Simulation summary

Within PBEsol (partly with r2SCAN force constants) + T-matrix and Boltzmann transport, Sc on C's site in 4H-SiC [P63mc] (4H polytype, hexagonal (h) C site, charge +1, Sc relaxed off the site, like an interstitial beside a vacancy, no free-carrier scattering, averaged over directions) (remark: the same calculation in r2SCAN missed its lab check on dopants that give free carriers; the defect's scattering is probably a little low; rough, as it's largely extrapolated to long waves; from a small supercell, whose images affect the defect strongly) is found to have a phonon thermal conductivity at 300 K and a defect density of 1 × 10²¹ cm⁻³ of 66.9 W m-1 K-1.

Within ωB97M-V//ωB97X-D3(BJ), gaseous AlCl2(NSi2H6) (name: dichloro(disilylamido)aluminium) is found to have a cation relaxation energy (E_relaxed − E_neutral geometry) of -0.61 eV.

wurtzite Al0.75Sc0.25N with 8.33% Ga on the cation sublattice ((0001)-oriented film at +2% biaxial strain, single Al32Sc12Ga4N48 special quasirandom structure) was studied in r2SCAN+rVV10, where its (Z*11 + Z*22)/2 of N, mean, with axis 3 along c equals -2.71 e and its average Born effective charge of N, ∥ c equals -2.91 e.

a single Cu adatom on Ta(110) with Sn in a quarter of its top layer was studied in transition-state theory on r2SCAN+rVV10 (remark: not checked against measurements; the added element's arrangement is assumed), where its Γ_hop per path in the easiest direction at 25 °C equals 0.28 s⁻¹, its Γ_hop per path in the easiest direction at 100 °C equals 110 s⁻¹, its Γ_hop per path in the easiest direction at 250 °C equals 94000 s⁻¹ and its Γ_hop per path in the easiest direction at 400 °C equals 4.1e+06 s⁻¹.

Within scalar-relativistic MP2, an isolated pair of neutral Ne and In atoms (lowest electronic state found, relative to the separate atoms) (remark: not checked against measurements) is found to have a two-body interaction energy at 1.8 Å separation of 2.910 eV, a two-body interaction energy at 2 Å separation of 1.423 eV, a two-body interaction energy at 2.2 Å separation of 0.715 eV, a two-body interaction energy at 2.4 Å separation of 0.357 eV, a two-body interaction energy at 2.6 Å separation of 0.173 eV and a two-body interaction energy at 2.8 Å separation of 0.077 eV.

Cl2 + SiH(SiH3)3 → SiH3Cl + SiHCl(SiH3)2 (in water) (un-ionized molecules at 1 M in pure water, without explicit solvation) was studied in DLPNO-CCSD(T)/CBS//B3LYP-D4 plus ωB97M-V/SMD solvation (remark: checked against only a few measurements), where its ΔG of reaction (25 °C) equals -345.4 kJ/mol.

an isolated slab with 6 metal-atom layers built from bulk P42/nmc Hf0.5Zr0.5O2 in the (001) orientation (1×2 periodicity, adsorbate-free, plane-by-plane Hf/Zr alternation, hkl relative to a 3.6 × 3.6 × 5.2 Å cell) was studied in r2SCAN+rVV10 (remark: not checked against measurements; it may have no barrier to the lower form; only metastable), where its ECoN in cation layer 1 from the surface (mean of both sides) equals 4.7, its ECoN in cation layer 2 from the surface (mean of both sides) equals 5.8 and its ECoN in cation layer 3 from the surface (mean of both sides) equals 6.2.

Within DFT-r2SCAN, La,F-codoped polar orthorhombic ZrO2 (Pca2₁) with La on 6.25% of cation sites and F on 3.12% of anion sites (fully relaxed Zr30La2O62F2 supercell, one special quasi-random structure) is found to have a ⟨ε^S⟩, static relative permittivity of 26.7, a static relative permittivity εr along the long axis a at constant strain of 21.9, a clamped static relative permittivity along b of 28.7 and a static relative permittivity εr along the polar c-axis at constant strain of 29.5.

The reaction W(CO)6 → W(CO)5* + CO* on bare W(110) surface (simulation cell cross-section 1.13 nm²) was studied in RPBE//r2SCAN+rVV10 (remark: r2SCAN+rVV10 missed its lab check on barriers; a lower path may exist; other bonds change too), where its ETS relative to the separated reactants equals -2.02 eV.

C on the N site paired with a N vacancy defect in aluminium nitride (charge -1, spin 1/2, about Cs symmetry, nucleus: Al with 3 N at 1.90 to 1.95 Å, with the most spin, mean of 2 alike) was studied in r2SCAN on HSE06 geometries, where its aluminum-27 nuclear quadrupole coupling eQV_zz/h equals 5.71 MHz and its Voronoi atomic spin population ρ equals 0.165 electrons.

Within DFT-PBEsol, H_i migration in beta-trisilicon tetranitride (path: the lowest for long-range travel along one line, charge +1) (remark: not checked against measurements) is found to have a lowest eigenvalue of the saddle-point elastic dipole tensor relative to the orientation-averaged ground state (positive for lattice expansion) of -8.1 eV, a middle eigenvalue of ΔP = P_saddle − ⟨P_ground state⟩, with ⟨ ⟩ the average over orientations (positive for lattice expansion) of -1.8 eV and a ΔP_max, largest principal elastic dipole of the transition state after subtracting the orientation-averaged ground-state dipole (positive for dilatation of the crystal) of 6.3 eV.

Within DD-r2SCAN, K on the Ga site in β-gallium sesquioxide (ground-state structure at each charge state q) (remark: not checked against measurements) is found to have a minimum principal component of the elastic dipole tensor, charge state -2, Fermi level at the valence band maximum (positive for expansion) of 18.0 eV, a middle eigenvalue of the elastic dipole tensor, charge state -2, EF at the valence band maximum (positive for lattice expansion) of 20.5 eV and a P1 in the -2 charge state for EF = Ev (elastic dipole principal values ordered P1 ≥ P2 ≥ P3, positive for dilatation of the crystal) of 27.1 eV.